First-principles data

* gaseous InEt3, name: triethylindium: G0W0@ωB97X-D3(BJ)//ωB97X-D3(BJ) (remark: not checked against measurements) binding energy of occupied level 8, counted from the highest, with levels of like energy grouped 19.6 eV, binding energy of occupied level 9, counted from the highest, with levels of like energy grouped 23.1 eV, binding energy of occupied level 10, counted from the highest, with levels of like energy grouped 23.5 eV, binding energy of occupied level 11, counted from the highest, with levels of like energy grouped 23.9 eV
* alpha-Al2O3 in R-3c, S on O's site, charge +1, spin 1/2, about C2 symmetry, nucleus: O with 4 Al at 1.84 to 2.06 Å, 2.74 Å from the atom with the most spin, mean of 2 alike: r²SCAN on HSE06 geometries (remark: this charge is never the stable one; in a test radical the isotropic part was over 25% off the all-electron value) ¹⁷O isotropic hyperfine coupling constant -3.32 MHz, uniaxial hyperfine constant b of the oxygen-17 nucleus (A∥ = a + 2b) -2.56 MHz
* reaction Ni(iPr-dad)2* → Ni(iPr-dad)* + iPr-dad* on Al/Ni-terminated NiAl(110) precovered with 4.9 C2H5 per nm², 1.64 nm² cell, iPr-dad: 1,4-diisopropyl-1,4-diazabutadiene: harmonic transition-state theory on RPBE//rev-vdW-DF2 (remark: a lower path may have been missed; may be too fast, as any rise to the separated fragments isn't counted; the reactant is unbound in this method, so this means little) log10 k_fwd (s⁻¹) at 200 °C -12.0, log10 k_fwd (s⁻¹) at 300 °C -7.5, log10 k_fwd (s⁻¹) at 400 °C -4.3
* clean Rh(111), surface Rh atom (bonded to H and 9 Rh, and to C of the adsorbate; 0.2 Å above the adsorbate-free surface's top heavy atom) beside the adsorbed product of the step OMe* → H2C=O* + H* (earlier: OMe is adsorbed alone), surface coverage 1.01 nm⁻²: r²SCAN on r²SCAN+rVV10 geometries (remark: the product may have lower forms) net Bader charge of the rhodium atom in the ground state 0.08 e, Bader charge on Rh in the core-hole state, including the charge of the hole -0.04 e
* amorphous InZnO_x (In/Zn = 5/1), In atom (neighbours O at 2.01, 2.04, 2.18, 2.28 and 2.31 Å; nearest metal Zn at 3.06 Å; 2.42 Å from the defect) at an O vacancy (charge +2; the missing O was bonded to 3 In and 1 Zn; nearest metals Zn at 2.1 Å, In at 2.4 Å, In at 2.5 Å, In at 2.6 Å and In at 3.1 Å): r²SCAN ΔSCF (remark: not checked against measurements; a learned potential made the glass; without the cell's charged background, about 0.2 eV higher per unit of positive charge) E_B(In 3d) − ⟨E_B(In 3d, defect-free film)⟩ 0.23 eV
* reaction Ru(CH2CHCH2)2(cod)* → Ru(CH2CHCH2)(CH2CCH2)(cod)* + H* on Ru(0001) precovered with 7.5 NH per nm², 1.59 nm² cell, cod: 1,5-cyclooctadiene: r²SCAN+rVV10//rev-vdW-DF2 (remark: the same calculation in rev-vdW-DF2 missed its lab check on clean surfaces' barriers; the layer has a lower arrangement that the search missed) E_TS − E_IS, with the adsorbed reactant as initial state 0.46 eV
* initially bare monoclinic WO3(001), after adsorbing 1.8 HCl per nm², reaction HCl(g) → HCl(surface, split or whole), 1.08 nm² cell: RPBE//r²SCAN+rVV10 (remark: not checked against measurements) average ΔE of reaction over the coverage range from zero to the present coverage 0.04 eV, mean reaction energy between 0.9 nm⁻² and this coverage -0.18 eV
* cubic Au in Fm-3m, #225, Cl_i defect, additional low-lying site, Cl in 6-fold Au coordination, offset by 2.06 Å from the nearest unrelaxed Au position: PBEsol on rescaled r²SCAN geometries (remark: not checked against measurements; the small cell strains the interstitial, raising its energy) relative energy E_rel with respect to the site most favoured by r2SCAN (Cl with 4 neighbouring Au, no zero-point correction) 0.34 eV
* 3C-SiC (space group F-43m) doped with 3.0×10²¹ cm⁻³ Zn occupying 6.25% of the C sites, periodic charge-neutral doping, pristine r2SCAN lattice constants, SOC not included: LAK on r²SCAN geometries (remark: not checked against measurements) magnetic moment per dopant atom 2 μB, on-site magnetic moment of zinc 0.43 μB, magnetic moment on the ligands of Zn 0.40 μB
* rutile SnO2 in P4_2/mnm, #136, (Ta_Sn–Ga_Sn) defect complex, most stable geometry for each charge state: HSEsol (remark: the supercell may bias an open shell's anisotropy; not checked against measurements) P_min (q = +1, E_F at VBM), lowest principal value of the elastic dipole tensor P_ij (P > 0 for expansion) -13.8 eV, elastic dipole tensor, middle principal component, q = +1, E_F at VBM, positive if the defect expands the lattice -10.3 eV, maximum principal elastic dipole, charge +1, E_F − E_VBM = 0 (positive for expansion) 0.4 eV
* gaseous SBr2, name: sulfur dibromide: G0W0@ωB97X-D3(BJ)//ωB97X-D3(BJ) binding energy of occupied level 1, counted from the highest, with levels of like energy grouped 9.3 eV, binding energy of occupied level 2, counted from the highest, with levels of like energy grouped 11.1 eV, binding energy of occupied level 3, counted from the highest, with levels of like energy grouped 11.5 eV, binding energy of occupied level 4, counted from the highest, with levels of like energy grouped 13.2 eV, binding energy of occupied level 5, counted from the highest, with levels of like energy grouped 13.8 eV, binding energy of occupied level 6, counted from the highest, with levels of like energy grouped 14.8 eV
* α-quartz SiO2 in P3221, Au on Si's site, in its lowest form at each charge: hybrid DFT (HSE06) (remark: the supercell may bias an open shell's anisotropy; depends on the cell's size; not checked against measurements) lowest eigenvalue of the elastic dipole tensor in charge state 0 (positive for lattice expansion) -4.7 eV, intermediate principal elastic dipole component, charge 0 (sign convention: positive = expansive) 6.6 eV, P_1 in the 0 charge state (elastic dipole principal values ordered P_1 ≥ P_2 ≥ P_3, positive for dilatation of the crystal) 16.0 eV
* bare TiN(100), N atom (bonded to H, and to Ti of the surface) of intact adsorbed NH, coverage 0.86 per nm²: PBEsol ΔSCF on r²SCAN+rVV10 geometries (remark: its lab check passed, but had no case like this; a bond of the surface opens) BE(N 1s) relative to the Fermi edge with single-line experimental calibration 396.04 eV, N 1s CLS relative to the substrate component -1.39 eV
* amorphous GaZnO_x (Ga/Zn = 5/1), H atom (of a hydroxyl; nearest O at 1.027 and 1.48 Å; its O has Ga at 1.87 Å (which has 4 O), Zn at 2.01 Å (4 O), Zn at 2.19 Å (5 O)) at interstitial H (charge -1; as a hydroxyl; nearest metals Ga at 2.4 Å, Zn at 2.5 Å, Zn at 2.5 Å, Ga at 2.6 Å and Ga at 2.7 Å): DFT (r2SCAN) (remark: such values missed their lab check, which had only other elements; a learned potential made the glass; metals trap two of the electrons; includes a lasting rearrangement of the glass) C_Q(²H) 0.135 MHz, asymmetry η_Q of the quadrupole coupling tensor 0.05
* gas-phase silylation Co(EtCp)2 + SiH4 → Co(EtCp)(SiH3) + EtCpH, EtCpH: 1-ethylcyclopentadiene: ωB97M-V//ωB97X-D3(BJ) (remark: not checked against measurements) enthalpy change from separated reactants to the quartet-path TS at 298 K 172.3 kJ mol⁻¹
* amorphous In-Zn oxide (In:Zn = 1:3), O atom (neighbours Zn at 1.91 Å (which has 4 O), Zn at 1.93 Å (4 O), Zn at 1.93 Å (4 O), Zn at 2.46 Å (5 O); 3.02 Å from the defect) at interstitial H (charge -1; as H on metal; nearest metals Zn at 1.6 Å, Zn at 1.7 Å, Zn at 2.8 Å, Zn at 3.1 Å and Zn at 3.2 Å): r²SCAN ΔSCF (remark: not checked against measurements; a learned potential made the glass; usually not the lowest form at this charge; includes a lasting rearrangement of the glass; without the cell's charged background, about 0.2 eV higher per unit of positive charge) E_B(O 1s) − ⟨E_B(O 1s, defect-free film)⟩ -0.27 eV
* defective α-AlF3(01-12) surface with one AlF3 added as an ad-unit, reaction Al(acnac)2* + F* → AlF(acnac)2(g) (acnac = 4-iminopent-2-en-2-olate) at the added Al atom (originally bonded to 5 F), lateral cell area of 1.92 nm²: rev-vdW-DF2//r²SCAN+rVV10 (remark: not checked against measurements) energy cost of releasing the etch product from the surface into the gas phase 3.12 eV
* clean Mo(110), band of the bend of CH bonded to two C and three Mo (mixed with the bend of CH bonded to two C, Mo and Pt; the 3rd highest in wavenumber of 4 such; 2 modes per cell) at the reacting site after the step Pt(MeCp)Me3 → Pt(MeCp)Me2* + Me*, lateral cell size 1.1 nm²: r²SCAN+rVV10 (remark: such values missed their lab check in r2SCAN+rVV10; other bonds also changed, which the equation doesn't show; the product may have lower forms) harmonic frequency ω of the band's lowest-frequency mode 971 cm-1, position of the band's highest-lying mode in the harmonic approximation 997 cm-1
* cubic ordered In0.25Al0.75As in P-43m, #215, Li_Al defect, chemically ordered alloy: DFT (r2SCAN) Bader charge of the Li atom in charge state 0 0.86 e, Bader charge of the Li atom in charge state -2 0.85 e
* am-HfO2 with a surface F concentration of 6.7 at./nm², N atom (bonded to 3 Si, and to Hf of the surface) of intact adsorbed trisilylamine, surface coverage 0.84 nm⁻²: PBEsol ΔSCF on r²SCAN+rVV10 geometries (remark: its lab check passed, but had no case like this; one small patch, and a learned potential made the glass; the surface is metastable, as it has a lower form) N 1s core-level binding energy (CLBE, from the surface's pre-adsorption vacuum level, aligned to one measured peak) 404.54 eV
* Si(111), with one OH on each top Si atom, band of the bend of OH bonded to Si (mixed with the Si-O stretch of OH bonded to Si; motion of the slab's own bonds; 5 modes per cell) at the reacting site after the step O-H* + HfCl4 → O-HfCl3* + HCl, 1.2 nm² cell: r²SCAN+rVV10 (remark: an idealized termination; the product may have lower forms) intensity-weighted band center in the harmonic approximation 908 cm-1
* bare Cu(111), band of the rock of CH3 bonded to N (the 3rd highest in wavenumber of 3 such; one mode per cell) at the reacting site after the step SiMe3(NMe2) → SiMe3* + NMe2*, 0.9 nm² cell: rev-vdW-DF2 (remark: not checked against measurements; the product may have lower forms) infrared intensity I_⊥ (per cell, field perpendicular to the surface plane) 0.0 km/mol
* non-crystalline Si3N4 with areal densities of 4.3 fluorine atoms/nm² and 4.3 NH groups/nm², etch step H(g) → H (on the site's neighbour N), with none of the surface's bonds parted (the first reaction of H• near the Si-N back bond (to *NH) of (*N)2(*NH)SiF), near the site: one N that starts bonded to H at 1.01, Si at 1.69 and Si at 1.71 Å, 1.16 nm² cell: r²SCAN+rVV10 (remark: not checked against measurements; its edge-sharing tetrahedra may be unusually reactive; one patch of a glass that a learned potential made; one site of one small amorphous model; the surface is metastable, as it has a lower form) reaction energy ΔE_r (product relative to isolated reactants) -0.76 eV
* fluorinated β-phase Ga2O3(010) with 11.6 F per square nanometre, reaction Ga(tfac)3* → Ga vacancy + Ga(tfac)3(g) (tfac = trifluoroacetylacetonate) at a top Ga atom (originally bonded to 3 F and 2 O), lateral cell area of 1.37 nm²: r²SCAN+rVV10 (remark: not checked against measurements; a state may be metastable; crowded by its periodic images; the surface is metastable, as it has a lower form) energy cost of releasing the etch product from the surface into the gas phase 3.41 eV